Calculated properties

r²SCAN run on aminated monoclinic HfO2(001), with 3.8 bridging NH2 and 3.8 bridging OH per nm², after adding 3.8 HF per nm², one impact of a neutral 50 eV Ar atom, incident along the normal, on a line that passes 0.12 Å from F 0.3 Å above the top and 1.94 Å from Hf 0.8 Å below the top, slab at 0 K, at the moment of the greatest force on the projectile (remark: not checked against measurements; one trajectory, not a mean) finished: potential energy relative to the slab at rest and the projectile at infinity = 17.94 eV
HSE06 on r²SCAN geometries run on a-InGaO (In:Ga = 1:2), O atom (bonded to 3 Ga; 2.90 Å from the defect) at an O vacancy (charge 0; the missing O was bonded to 3 Ga; nearest metals Ga at 1.6 Å, Ga at 1.7 Å, Ga at 2.3 Å, Ga at 2.9 Å and Ga at 3.1 Å) (remark: such values missed their lab check; a learned potential made the glass) finished: electric quadrupole coupling constant C_Q of the O-17 nucleus = 5.74 MHz
r²SCAN+rVV10 run on 4-atom Bi nucleus on a Pt(111) substrate, lowest flat-lying form finished: closest Bi···Bi contact within the cluster = 3.70 Å, shortest distance to a surface Pt atom = 2.63 Å, sum of the Bader charges of the cluster atoms = 2.51 e, cluster net spin magnetic moment from Hirshfeld analysis = 0.0 μB, cluster adhesion energy referenced to the unrelaxed gas-phase cluster in its supported shape (positive means bound) = 15.07 eV
PBEsol ΔSCF on r²SCAN+rVV10 geometries run on hydroxylated h-La₂O₃(0001) with 10.0 OH nm⁻², O atom (in C3H8AlO2; bonded to C and Al; accepting 2 H bonds from O) of the adsorbed product of the step O-AlMe(OiPr)* + H2O → O-Al(OH)(OiPr)* + CH4 (earlier: AlMe2(OiPr) monomer binds at O-H and loses Me as CH4), coverage 0.83 per nm² (remark: its lab check passed, but had no case like this; one of several forms of this termination; the surface is metastable, as it has a lower form; the product may have lower forms; a little less sure, as it converged slowly) finished: O 1s core ionization energy (relative to the vacuum level of the surface with no adsorbate, calibrated using one experimental peak) = 535.25 eV
PBEsol on HSE06 geometries run on diamond cubic Si in Fd-3m, no. 227, Te_{Si}-Oᵢ pair, charge +1, spin 1/2, about Cs symmetry, nucleus: Si with 3 Si at 2.33 to 2.34 Å and 1 Te at 2.58 Å, 4.44 Å from the atom with the most spin (remark: probably depends on the cell's size) finished: atomic spin population (Voronoi partitioning) = 0.053 electrons
r²SCAN run on Ti₅Si₃ in P6₃/mcm, no. 193, V_Si–C complex, C next to 6 Ti finished: Bader charge on C = -2.02 e, Bader atomic volume of carbon = 14.2 Å^3
r²SCAN-D4/SMD//B3LYP-D4 run on the aqueous cleavage of the Si-O bond of SiF3-OTi(OH)3 (a cluster model of a silicate of Ti) by water (helped by H3PO4), 3 further explicit waters, etchant at 1 mol/L, an alternative to the lowest path found, associative path (remark: this method missed its lab check; the metal has fewer neighbors than in many solids, so may react far more easily than its film; the metal may hold too few waters; forms with a further bridge, which can be much lower, were left out) finished: effective activation Gibbs energy at 25 °C (maximum rise above the lowest preceding minimum, reactants included) = 57.1 kJ mol⁻¹
LC-ωPBE + transition-state theory with a kT/h prefactor run on •Si≡Si_2O defect in the near-interface region of HfO₂/SiO₂ on (001)-oriented Si (structural model 2), 0.5 Å into the Si from interface 1, the upper (001) face of Si against SiO2, total charge 0, reaction: Si• + HCl → Si-Cl + H (remark: one path at one site in one model; not checked against measurements) finished: log10 of the zero-point-energy-corrected forward reaction frequency in Hz (s⁻¹) at 125 °C = 4.7, log10 of the zero-point-energy-corrected forward reaction frequency in Hz (s⁻¹) at 400 °C = 8.3, zero-point-corrected log10 of the reverse reaction rate in s⁻¹ at 125 °C = 2.6, zero-point-corrected log10 of the reverse reaction rate in s⁻¹ at 400 °C = 7.0